Calculated properties

DFT (PBEsol) predicts that Cl at the (11-21)[1-100] symmetric tilt grain boundary in hcp Ru (one solute atom per 0.84 nm²) (remark: only its sign in r2SCAN was checked against measurements) has a Rice-Wang change in the work of separation per solute atom (negative if embrittling) (solute at its most stable site on either fracture surface) of -5.26 eV.
RPBE predicts that Pd-doped Cu Σ5 (210)[001] symmetric tilt grain boundary (fcc) (Γ = 1/0.86 atoms/nm²) (remark: only its sign in r2SCAN was checked against measurements) has a Rice-Wang change in the work of separation per solute atom (negative if embrittling) (solute left where the cleavage finds it) of 0.25 eV.
RPBE predicts that the S_Al substitutional defect at the (112) symmetric [11̄0]-tilt grain boundary in θ-CuAl₂ (Γ = 1/0.83 atoms/nm²) (remark: not checked against measurements; the fracture surfaces are metastable) has a Rice-Wang change in the work of separation per solute atom (negative if embrittling) (solute at its most stable site on either fracture surface) of -1.70 eV.
RPBE predicts that Mn replacing Co at the Σ11 (113)[11̄0] STGB in fluorite-structure CoSi₂ (Γ = 1/0.94 atoms/nm²) (remark: not checked against measurements; the fracture surfaces are metastable) has a Rice-Wang change in the work of separation per solute atom (negative if embrittling) (solute left where the cleavage finds it) of -0.11 eV.
DFT (PBEsol) gives H solute at the CSL-matched Cu(111)‖Ti(0001) interface (areal solute density 1/0.66 nm⁻², commensurate 4:3 surface cells, θ = 30°, ε(Ti) = -0.6%, -0.6%) (remark: the same calculation in r2SCAN missed its lab check; an idealized interface, with no sites tried inside the Ti; the conductor would break within itself first) a Rice-Wang change in the work of separation per solute atom (negative if embrittling) (solute on the Cu fracture surface) of 0.13 eV.
DFT (PBEsol) predicts that interstitial F at the metastable form of the coincidence interface of RuAl(110) with O-terminated α-quartz SiO2(0001) (areal solute density 1/1.26 nm⁻², commensurate 10:6 surface cells, θ = 0°, ε(SiO₂) = 1.1%, -1%) (remark: the same calculation in r2SCAN missed its lab check; an idealized interface, with no sites tried inside the SiO2; the partner has distorted; the clean interface may be only metastable; the interface was relaxed in a higher electronic state; the conductor would break within itself first; the fracture surfaces are metastable; the bare oxygen-rich face may have a lower form) has a Rice-Wang change in the work of separation per solute atom (negative if embrittling) (solute on the RuAl fracture surface) of -0.77 eV.
DFT (PBEsol) gives the S_Al substitutional defect at the Al₃Sc(111)/Ti(0001) coincidence-lattice interface (areal solute density 1/0.87 nm⁻², commensurate 1:4 surface cells, θ = 0°, ε(Ti) = -1.6%, -1.6%) (remark: the same calculation in r2SCAN missed its lab check; an idealized interface, with no sites tried inside the Ti; the conductor would break within itself first) a Rice-Wang change in the work of separation per solute atom (negative if embrittling) (solute on the Ti fracture surface) of -1.35 eV.
r2SCAN meta-GGA gives interstitial C at a Σ5 (310)[001] symmetric tilt grain boundary in C1-structured NiSi₂ (Γ = 1/0.92 atoms/nm²) (remark: not checked against measurements; the fracture surfaces are metastable; the cut leaves faces that lie above the crystal's plain ones) a Rice-Wang change in the work of separation per solute atom (negative if embrittling) (solute left where the cleavage finds it) of 0.27 eV, a change in the work of separation per area (solute left where the cleavage finds it) of 0.05 J/m² and a free-surface segregation energy from an interstitial site in bulk NiSi2 (negative if bound) (solute left where the cleavage finds it) of -2.08 eV.
r2SCAN meta-GGA gives Ti segregated to the coincidence interface between Ru(0001) and Si-terminated 3C-SiC(111) (areal solute density 1/0.76 nm⁻², commensurate 4:3 surface cells, θ = 30°, ε(SiC) = 1.4%, 1.4%) (remark: this method missed its lab check; an idealized interface, with no sites tried inside the SiC; a lower, rearranged form on a fracture surface isn't counted) a Rice-Wang change in the work of separation per solute atom (negative if embrittling) (solute on the Ru fracture surface) of 0.50 eV and a change in the work of separation per area (solute on the Ru fracture surface) of 0.11 J/m².
r2SCAN meta-GGA gives interfacial S in the Mo(110)/N-TiN(111) coincidence interface (N-terminated TiN) (areal solute density 1/0.98 nm⁻², commensurate 14:13 surface cells, θ = 0.8°, ε(TiN) = 0.2%, -2.7%) (remark: this method missed its lab check; an idealized interface, with no sites tried inside the TiN; the fracture surfaces are metastable) a Rice-Wang change in the work of separation per solute atom (negative if embrittling) (solute on the Mo fracture surface) of -4.12 eV and a change in the work of separation per area (solute on the Mo fracture surface) of -0.67 J/m².
DFT (PBEsol) predicts that interstitial N segregated to the RuAl(110)/3C-SiC(111) interface with Si termination of the SiC (areal solute density 1/1.64 nm⁻², commensurate 13:20 surface cells, θ = 16.1°, ε(SiC) = 0.8%, -1.3%) (remark: the same calculation in r2SCAN missed its lab check; an idealized interface, with no sites tried inside the SiC) has a Rice-Wang change in the work of separation per solute atom (negative if embrittling) (solute on the RuAl fracture surface) of -0.21 eV.
RPBE predicts that the Σ3 (112)[11̄0] symmetric tilt CSL boundary in CsCl-type NiAl with Al substituted by Zn (Γ = 1/0.80 atoms/nm²) (remark: not checked against measurements) has a Rice-Wang change in the work of separation per solute atom (negative if embrittling) (solute at its most stable site on either fracture surface) of -0.26 eV.
RPBE gives interstitial N at the coincidence interface of RuAl(110) with Ta-terminated WC-type TaN(0001) (areal solute density 1/1.51 nm⁻², commensurate 6:10 surface cells, θ = 24.7°, ε(TaN) = 1.6%, -0.5%) (remark: the same calculation in r2SCAN missed its lab check; an idealized interface, with no sites tried inside the TaN; the conductor would break within itself first) a Rice-Wang change in the work of separation per solute atom (negative if embrittling) (solute on the RuAl fracture surface) of -0.08 eV.
r2SCAN meta-GGA predicts that P replacing Ni at the (101) twin boundary in NiSi with the MnP structure (Γ = 1/1.01 atoms/nm²) (remark: not checked against measurements; the fracture surfaces are metastable) has a Rice-Wang change in the work of separation per solute atom (negative if embrittling) (solute at its most stable site on either fracture surface) of -1.65 eV, a change in the work of separation per area (solute at its most stable site on either fracture surface) of -0.26 J/m² and a free-surface segregation energy from a substitutional site in bulk NiSi (negative if bound) (solute at its most stable site on either fracture surface) of -3.62 eV.
r2SCAN meta-GGA gives interstitially dissolved O at the (114)[11̄0] symmetric tilt boundary in C11b WSi₂ (Γ = 1/0.82 atoms/nm²) (remark: not checked against measurements) a Rice-Wang change in the work of separation per solute atom (negative if embrittling) (solute at its most stable site on either fracture surface) of -2.09 eV, a change in the work of separation per area (solute at its most stable site on either fracture surface) of -0.41 J/m² and a free-surface segregation energy from an interstitial site in bulk WSi2 (negative if bound) (solute at its most stable site on either fracture surface) of -5.05 eV.
RPBE predicts that Cl replacing Al at the Σ3 (112) symmetric tilt boundary about [11̄0] in Cu3Au-type Al₃Sc (Γ = 1/1.64 atoms/nm²) (remark: not checked against measurements; the cut leaves faces that lie above the crystal's plain ones) has a Rice-Wang change in the work of separation per solute atom (negative if embrittling) (solute left where the cleavage finds it) of -2.38 eV.
RPBE predicts that solute B at a Σ = 3 (110) twist boundary in BCC Mo (Γ = 1/0.84 atoms/nm²) (remark: only its sign in r2SCAN was checked against measurements) has a Rice-Wang change in the work of separation per solute atom (negative if embrittling) (solute at its most stable site on either fracture surface) of -0.32 eV.
r2SCAN meta-GGA predicts that B segregant at the coincidence interface between Mo(110) and β-Si₃N₄(0001) (areal solute density 1/1.05 nm⁻², commensurate 15:2 surface cells, θ = 19.5°, ε(Si₃N₄) = 3.6%, 1.5%) (remark: this method missed its lab check; an idealized interface, with no sites tried inside the Si3N4; the fracture surfaces are metastable; includes a transfer of charge that parted faces wouldn't have) has a Rice-Wang change in the work of separation per solute atom (negative if embrittling) (solute on the Si3N4 fracture surface) of -1.72 eV and a change in the work of separation per area (solute on the Si3N4 fracture surface) of -0.26 J/m².
r2SCAN meta-GGA gives chlorine substituted for aluminum at the coincidence-site-lattice (CSL) interface of Al₃Sc(111) and Ru(0001) (one solute atom per 0.87 nm², matched at 3:13 surface cells, rotated by 16.1°, Ru strained by 2.7% and 2.7%) (remark: this method missed its lab check; an idealized interface, with no sites tried inside the Ru; the two sides sheared, so it depends on the coverage; the conductor would break within itself first) a Rice-Wang change in the work of separation per solute atom (negative if embrittling) (solute on the Ru fracture surface) of -1.94 eV and a change in the work of separation per area (solute on the Ru fracture surface) of -0.36 J/m².
DFT (PBEsol) predicts that C_i at the (113) twin in C54 TiSi₂ (A = 0.72 nm² per solute, unit cell set with c > b > a) (remark: not checked against measurements; the fracture surfaces are metastable) has a Rice-Wang change in the work of separation per solute atom (negative if embrittling) (solute at its most stable site on either fracture surface) of -0.28 eV.
r2SCAN meta-GGA gives S substituting for Si at the coincidence interface of C54 TiSi2(001) with Ti-terminated TiN(111) (area per solute 1.38 nm², commensurate at 7:19 surface cells, twist angle of 4.2°, in-plane strains of -3.1% and -3.6% in TiN, lattice axes labelled a < b < c) (remark: this method missed its lab check; an idealized interface, with no sites tried inside the TiN; may not be fully relaxed; the host has moments that may be an artifact; the interface was relaxed in a higher electronic state; the conductor would break within itself first) a Rice-Wang change in the work of separation per solute atom (negative if embrittling) (solute on the TiN fracture surface) of -1.58 eV and a change in the work of separation per area (solute on the TiN fracture surface) of -0.18 J/m².
RPBE gives substitutional W at the Al site of the Σ5 (310)[001] symmetric tilt grain boundary in CsCl-type RhAl (Γ = 1/0.84 atoms/nm²) (remark: not checked against measurements) a Rice-Wang change in the work of separation per solute atom (negative if embrittling) (solute at its most stable site on either fracture surface) of 0.00 eV.
RPBE predicts that Cu-doped Rh Σ5 (210)[001] symmetric tilt grain boundary (fcc) (Γ = 1/0.81 atoms/nm²) (remark: only its sign in r2SCAN was checked against measurements) has a Rice-Wang change in the work of separation per solute atom (negative if embrittling) (solute at its most stable site on either fracture surface) of -0.55 eV.
DFT (PBEsol) gives O (interstitial) at the (110) NiAl // (0001) Ru coincidence interface (areal solute density 1/0.93 nm⁻², commensurate 8:15 surface cells, θ = 30°, ε(Ru) = -0.2%, -2.2%) (remark: the same calculation in r2SCAN missed its lab check; an idealized interface, with no sites tried inside the Ru; the conductor would break within itself first) a Rice-Wang change in the work of separation per solute atom (negative if embrittling) (solute on the NiAl fracture surface) of -1.83 eV.